crystal  symmetry  system  functional  remark  result  experimental value
Mo-Al compound MoAl  Cmmm  +4.5% uniaxial strain parallel to [100]  r2SCAN  -  cell volume per atom 15.3 Å³/atom  -
Ni-Ag-Au-Sn compound Ni4AgAuSn2  P4/mmm  +1.5% biaxial strain parallel to (001)  PBE  -  cell volume per atom 14.9 Å³/atom  -
PbSi9 (lead silicide)  I-4  applied [110]–[001] shear of +5.4%  r2SCAN  doubtful: the gap is so narrow that the bands may be inverted  electron effective mass 0.31 m₀  -
GeSi  Pmma  -2% biaxial strain parallel to (010)  PET-OMAD-S (machine-learned potential)  -  energy relative to the unstrained structure 8.475 meV per atom; mean in-plane stress σ_∥ (positive = tensile) -3.169 GPa  -
nickel monosilicide (NiSi)  Pmmn  -2.25% uniaxial strain parallel to [100]  TPSS  -  electronic density of states near the Fermi level (within about 0.2 eV) 0.270 states/eV per atom; Fermi velocity averaged over the Fermi surface 5.770 10⁵ m/s; energy relative to the unstrained structure 1.414 meV per atom; uniaxial tensile stress (negative in compression) -1.418 GPa  -
sphalerite zinc telluride  -  -1% biaxial strain parallel to (111)  PBE  -  lattice constant a 6.151 Å; crystal density 5.508 g cm⁻³; average distance from each atom to its closest neighbor 2.660 Å; min. Zn–1NN distance 2.660 Å; longest Zn bond length in the first coordination shell 2.673 Å; strain perpendicular to the (111) plane 0.586 %  unstrained ZnTe (F-43m): density 5.7 g/cm³ (300 K); unstrained ZnTe (cubic, F-43m): a = 6.103 Å
SeTeZn2  R3m  +3% uniaxial strain parallel to [0001]  r2SCAN  -  cell volume per atom 26.0 Å³/atom  -
CoNi4Si10 (cobalt nickel silicide)  C2/m  -  r2SCAN  -  electronic density of states near the Fermi level (within about 0.4 eV) 0.186 states/eV per atom  -
Cu2SiO4  I41/amd  -  PBEsol  -  lattice constant a 5.396 Å; lattice parameter c 10.15 Å; crystal density 4.926 g cm⁻³; average distance from each atom to its closest neighbor 1.727 Å; min. O–1NN distance 1.648 Å; longest O bond length in the first coordination shell 1.648 Å  -
O2SrTeZr  P4/mmm  -  PBE  without LO-TO splitting  highest-frequency Γ mode without LO–TO splitting 331 cm-1  -
Pd-Ag-Cu-In compound Pd3AgCuIn  P3m1  -  PBE  -  cell volume per atom 16.0 Å³/atom  -
ClPPd2Sb2  P21  -  PET-OMat-S (machine-learned potential)  -  bulk modulus K 75 GPa  -
Al3As8B5  Cm  -2% biaxial strain parallel to (010)  vdW-DF  -  calculated VBM–CBM gap 0.00 eV  -
GaAlO3 (gallium aluminum oxide)  R-3  62% unlike-species pairs, R-3 ordering  PBE  -  crystal density 5.094 g cm⁻³; average distance from each atom to its closest neighbor 1.914 Å; lattice constant a 4.939 Å; lattice parameter c 26.80 Å  -
Li2CoMn3O8 (lithium cobalt manganese oxide)  R-3m  +3% uniaxial strain parallel to [11-20]  PBE  -  average lateral strain -0.807 %  -
AsGa2P2Sb  Imm2  -  PBEsol  -  frequency of the lowest Γ-point optical mode (negative values denote imaginary frequencies) 60.50 cm-1  -